{"compound": "CaLaNS", "space_group": "R3m", "method": "DFT-r2SCAN", "√⟨u²⟩ per Cartesian component for Ca at 298 K [Å]": 0.096, "√⟨u²⟩ per Cartesian component for La at 298 K [Å]": 0.074, "√⟨u²⟩ per Cartesian component for N at 298 K [Å]": 0.097, "√⟨u²⟩ per Cartesian component for S at 298 K [Å]": 0.086}
{"compound": "HfTaMoO6", "space_group": "P-31c", "method": "r2SCAN+U", "√⟨u²⟩ per Cartesian component for Hf at 298 K [Å]": 0.066, "√⟨u²⟩ per Cartesian component for Ta at 298 K [Å]": 0.060, "√⟨u²⟩ per Cartesian component for Mo at 298 K [Å]": 0.054, "√⟨u²⟩ per Cartesian component for O at 298 K [Å]": 0.071}
{"compound": "Sc6MoO12", "space_group": "R-3", "method": "DFT-r2SCAN", "√⟨u²⟩ per Cartesian component for Sc at 298 K [Å]": 0.072, "√⟨u²⟩ per Cartesian component for Mo at 298 K [Å]": 0.058, "√⟨u²⟩ per Cartesian component for O at 298 K [Å]": 0.080}
{"compound": "MgZn2N2", "space_group": "P-3m1", "method": "DFT-r2SCAN", "√⟨u²⟩ per Cartesian component for Mg at 298 K [Å]": 0.100, "√⟨u²⟩ per Cartesian component for Zn at 298 K [Å]": 0.092, "√⟨u²⟩ per Cartesian component for N at 298 K [Å]": 0.083}
{"compound": "BiO(NO3)", "space_group": "Pcca", "method": "r2SCAN+rVV10", "√⟨u²⟩ per Cartesian component for Bi at 298 K [Å]": 0.090, "√⟨u²⟩ per Cartesian component for N at 298 K [Å]": 0.111, "√⟨u²⟩ per Cartesian component for O at 298 K [Å]": 0.142}
{"compound": "BiInIrO6", "space_group": "P-31c", "method": "DFT-r2SCAN", "√⟨u²⟩ per Cartesian component for Bi at 298 K [Å]": 0.092, "√⟨u²⟩ per Cartesian component for In at 298 K [Å]": 0.087, "√⟨u²⟩ per Cartesian component for Ir at 298 K [Å]": 0.068, "√⟨u²⟩ per Cartesian component for O at 298 K [Å]": 0.097}
{"compound": "CaTeO4", "space_group": "Pbcn", "method": "DFT-r2SCAN", "√⟨u²⟩ per Cartesian component for Ca at 298 K [Å]": 0.087, "√⟨u²⟩ per Cartesian component for Te at 298 K [Å]": 0.067, "√⟨u²⟩ per Cartesian component for O at 298 K [Å]": 0.090}
{"compound": "Hf3ZrO8", "space_group": "P-1", "method": "DFT-r2SCAN", "√⟨u²⟩ per Cartesian component for Hf at 298 K [Å]": 0.052, "√⟨u²⟩ per Cartesian component for Zr at 298 K [Å]": 0.053, "√⟨u²⟩ per Cartesian component for O at 298 K [Å]": 0.071}
{"compound": "stannite Cu2ZnSiTe4", "space_group": "I-42m", "method": "r2SCAN+rVV10", "√⟨u²⟩ per Cartesian component for Cu at 298 K [Å]": 0.124, "√⟨u²⟩ per Cartesian component for Zn at 298 K [Å]": 0.120, "√⟨u²⟩ per Cartesian component for Si at 298 K [Å]": 0.097, "√⟨u²⟩ per Cartesian component for Te at 298 K [Å]": 0.100}
{"compound": "Mn2Fe(CN)6", "space_group": "P-31m", "method": "DFT-r2SCAN", "√⟨u²⟩ per Cartesian component for Mn at 298 K [Å]": 0.096, "√⟨u²⟩ per Cartesian component for Fe at 298 K [Å]": 0.078, "√⟨u²⟩ per Cartesian component for C at 298 K [Å]": 0.095, "√⟨u²⟩ per Cartesian component for N at 298 K [Å]": 0.115}
{"compound": "V4Zn5", "space_group": "I4/mmm", "method": "DFT-r2SCAN", "√⟨u²⟩ per Cartesian component for V at 298 K [Å]": 0.073, "√⟨u²⟩ per Cartesian component for Zn at 298 K [Å]": 0.089}
{"compound": "PrCrO3", "space_group": "Pnma", "method": "r2SCAN+U", "√⟨u²⟩ per Cartesian component for Pr at 298 K [Å]": 0.066, "√⟨u²⟩ per Cartesian component for Cr at 298 K [Å]": 0.053, "√⟨u²⟩ per Cartesian component for O at 298 K [Å]": 0.075}
{"compound": "hexagonal delafossite YCuO2", "method": "DFT-r2SCAN", "√⟨u²⟩ per Cartesian component for Y at 298 K [Å]": 0.083, "√⟨u²⟩ per Cartesian component for Cu at 298 K [Å]": 0.114, "√⟨u²⟩ per Cartesian component for O at 298 K [Å]": 0.085}
{"compound": "Zn2InTaN4", "space_group": "Pmn21", "method": "DFT-r2SCAN", "√⟨u²⟩ per Cartesian component for Zn at 298 K [Å]": 0.079, "√⟨u²⟩ per Cartesian component for In at 298 K [Å]": 0.073, "√⟨u²⟩ per Cartesian component for Ta at 298 K [Å]": 0.059, "√⟨u²⟩ per Cartesian component for N at 298 K [Å]": 0.075}
{"compound": "Sr2NBr", "space_group": "R-3m", "method": "DFT-r2SCAN", "√⟨u²⟩ per Cartesian component for Sr at 298 K [Å]": 0.091, "√⟨u²⟩ per Cartesian component for N at 298 K [Å]": 0.099, "√⟨u²⟩ per Cartesian component for Br at 298 K [Å]": 0.110}
{"compound": "CrPSeS3", "space_group": "C2/m", "method": "r2SCAN+rVV10", "√⟨u²⟩ per Cartesian component for Cr at 298 K [Å]": 0.095, "√⟨u²⟩ per Cartesian component for P at 298 K [Å]": 0.096, "√⟨u²⟩ per Cartesian component for Se at 298 K [Å]": 0.097, "√⟨u²⟩ per Cartesian component for S at 298 K [Å]": 0.112}